Calculated properties

Crystal, Space group, System, Method, Remark, Result
isolated Ca⁰–Bi⁰ atom pair, -, "lowest-lying state found, measured from the free-atom dissociation limit", scalar-relativistic LDA, not checked against measurements, interaction energy (0.7 Å apart) 760.1 eV; interaction energy (0.8 Å apart) 466.6 eV; interaction energy (0.9 Å apart) 299.7 eV; interaction energy (1 Å apart) 198.8 eV
gas-phase dissociation Ru(allyl)2(CO)2 → Ru(allyl)(CO)2 + allyl, -, -, r2SCAN-D4//ωB97X-D3(BJ), not checked against measurements, bond dissociation energy at 0 K 2.22 eV
Sn–O bond cleavage in Sn(OH)3-OSn(OH)3 (SnO2 cluster model) by HF2⁻ and NH4⁺ in aqueous solution, -, "explicit solvation by 3 extra waters, 1 molar etchant in preassociated form, bond from metal to entering group formed first", PBE0-D3(BJ)/SMD//B3LYP-D4, "this method missed its lab check; includes the metal's uptake of water; the metal may hold too few waters; forms with a further bridge, which can be much lower, were left out", "Gibbs energy of the reactant complex relative to the separated reactants (25 °C) -49.7 kJ/mol; Gibbs energy of the first transition state relative to the separated reactants (Sn-F forms and H transfer, 25 °C) -26.0 kJ/mol; Gibbs energy of the first intermediate relative to the separated reactants (with the bond whole and a new group other than water on the metal, 25 °C) -86.0 kJ/mol; Gibbs energy of the second transition state relative to the separated reactants (Sn-F forms and 2 H transfers, 25 °C) -44.2 kJ/mol; Gibbs energy of the second intermediate relative to the separated reactants (with the bond whole and a new group other than water on the metal, 25 °C) -107.9 kJ/mol; Gibbs energy of the third transition state relative to the separated reactants (Sn-O breaks, 25 °C) -60.6 kJ/mol"
"β-Si3N4 (0001) surface with NH2 and NH densities of 6.0 and 6.0 nm⁻², respectively", -, "reaction N-H* + Si(nPr)(OMe)3 → N-Si(nPr)(OMe)2* + MeOH (first ligand exchange), in-plane supercell area 1.50 nm²", rev-vdW-DF2//r2SCAN+rVV10, r2SCAN+rVV10 missed its lab check on barriers; a higher saddle may lie on the way, "activation barrier (from the adsorbed state) 1.12 eV; transition-state energy (relative to the separated reactants) 0.43 eV; reverse barrier (from the adsorbed products) 0.87 eV; overall barrier (largest rise from any state to a later one, desorption included) 1.12 eV"
amorphous Ga-Zn oxide (Ga:Zn = 1:1), -, "O atom (bonded to 1 Ga and 3 Zn; 3.53 Å from the defect) at interstitial H (charge -1; as a hydroxyl; nearest metals Ga at 2.4 Å, Zn at 2.4 Å, Zn at 2.7 Å, Zn at 3.1 Å and Zn at 3.2 Å)", HSE06 on r2SCAN geometries, "such values missed their lab check; a learned potential made the glass; metals trap two of the electrons, and in HSE06 such forms are almost never as stable as charge +1; includes a lasting rearrangement of the glass", quadrupole coupling C_Q of ¹⁷O 4.44 MHz
a free-standing (111) film of 5 cation layers cut from polar orthorhombic (Pca21) HfO2, -, "polar axis c, with 1 × (NH2⁻ added on the positive face and H⁺ added on the negative face) per 45 Å² cell", PBEsol on r2SCAN+rVV10 geometries, not checked against measurements, "surface energy (mean of both faces, relative to the crystal and free NH3 at 0 K) 1.07 J/m²; energy relative to the bulk monoclinic (P21/c) phase and free NH3 at 0 K 360.1 meV per cation; energy of the crystal that it was cut from relative to the bulk monoclinic (P21/c) phase 60.0 meV per cation; energy change from the bare film (per pair of charges put on the faces, taking up NH3, negative if favorable) -1.971 eV"
gas-phase dissociative ionization e⁻ + Mo(allyl)(CO)2 → Mo(CO)2⁺ + allyl + 2 e⁻, -, -, B2GP-PLYP-D3(BJ)//ωB97X-D3(BJ), not checked against measurements; a ground state's spin is unsure, thermochemical threshold energy at 0 K 10.25 eV
amorphous Ga-Zn oxide (Ga:Zn = 2:1), -, "Ga atom (bonded to 4 O; 3.32 Å from the defect) at an O vacancy holding one H (charge +1; as H on metal; the missing O was bonded to 2 Ga and 2 Zn; nearest metals Ga at 1.8 Å, Zn at 2.1 Å, Ga at 2.4 Å, Zn at 2.6 Å and Ga at 3.4 Å)", LAK on r2SCAN geometries, such values missed their lab check; a learned potential made the glass, quadrupole coupling C_Q of ⁷¹Ga 6.5 MHz
copper, Fm-3m, "suspended (110)-oriented film, 0.25 nm in thickness,, 2-monolayer film, J ∥ [001], 300 K", PBEsol on rescaled r2SCAN geometries, not checked against measurements, ballistic conductance per width 4.44 G₀/nm; ballistic conductance per cross-sectional area 1.37 ×10¹⁵ S/m²; ratio to the bulk's ballistic conductance per area 1.22; ratio to the bulk's conductivity (at the same constant relaxation time) 1.19
"Hf_Al in Al3Ta(110) (Al-terminated, top-plane site)", -, -, rev-vdW-DF2, -, height of Hf above the clean surface's top atoms 0.32 Å; displacement of Hf from the lattice site 0.32 Å; distance from Hf to the nearest Al 2.79 Å; distance from Hf to the nearest Ta 2.95 Å; Bader charge of Hf 0.59 e; largest displacement of a host atom 0.08 Å
amorphous In-Ga mixed oxide with a molar In-to-Ga ratio of 1:1, -, "H atom (neighbours In at 2.44 Å (which has 5 O); nearest O at 2.69 and 2.73 Å; H at 0.760 Å) at an O vacancy holding two H (charge +1; as H2; the missing O was bonded to 1 In and 2 Ga; nearest metals Ga at 1.8 Å, In at 2.1 Å, Ga at 3.0 Å, Ga at 3.0 Å and Ga at 3.2 Å)", r2SCAN, a learned potential made the glass; it may ionize in a larger cell; this form is never the stable one in HSE06, net s spin on the atom (in its PAW sphere) -0.001 electrons
clean Ge(100)-p(2×2) with buckled dimers, -, "surface Ge atom (bonded to 3 Ge, and to Cl of the adsorbate; 0.6 Å below the adsorbate-free surface's top heavy atom) beside intact adsorbed HfCl4, at a coverage of 0.78/nm²", HSE06 ΔSCF on r2SCAN+rVV10 geometries, "its lab check passed, but had no case like this; a 3p hole stands in for the 3d one", "core-level Ge 3d5/2 binding energy (from the vacuum level of the adsorbate-free surface, calibrated to one measured line) 34.35 eV; core-level Ge 3d5/2 binding-energy shift (relative to the substrate's own line) 0.53 eV"
β-gallium oxide, -, "F dopant on an O site neighboring a Ga vacancy, global-minimum configuration found for each charge state", HSE06, the supercell may bias an open shell's anisotropy; not checked against measurements, "change in formation energy at a hydrostatic volume change of -1.5% (charge -1, Fermi level at the valence band top) -62 meV; change in formation energy at a hydrostatic volume change of +1.5% (charge -1, Fermi level at the valence band top) 44 meV; change in formation energy at -2% biaxial strain in the (001) plane (charge -1, Fermi level at the valence band top) -330 meV; change in formation energy at +2% biaxial strain in the (001) plane (charge -1, Fermi level at the valence band top) 199 meV; change in formation energy at -1% strain under uniaxial stress along [100] (charge -1, Fermi level at the valence band top) 1 meV; change in formation energy at +1% strain under uniaxial stress along [100] (charge -1, Fermi level at the valence band top) -3 meV"
gaseous WCl5(SMe2), -, name: pentachloro(dimethyl sulfide)tungsten, ωB97X-D3(BJ), -, largest Cl-W-S angle 179 degrees
clean a-InGaZnO4 slab, -, "C atom (bonded to 3 H and Si; one of 3 alike) of intact adsorbed SiMe3Cl, at a coverage of 0.86/nm²", HSE06 ΔSCF on r2SCAN+rVV10 geometries, "its lab check passed, but had no case like this; one small patch, and a learned potential made the glass; at best metastable, as a reacted form is lower", "core-level C 1s binding energy (from the vacuum level of the adsorbate-free surface, calibrated to one measured line) 290.28 eV"
bare α-Al2O3(0001), -, "ligand transfer O* + Hacac → O-H* + acac*, which hands acac to a top Al atom (originally bonded to 3 O), 1.37 nm² cell", r2SCAN+rVV10, not checked against measurements; no saddle was found; the barrier from the intact adsorbed state is unknown, activation barrier (from the start of the path) 0.00 eV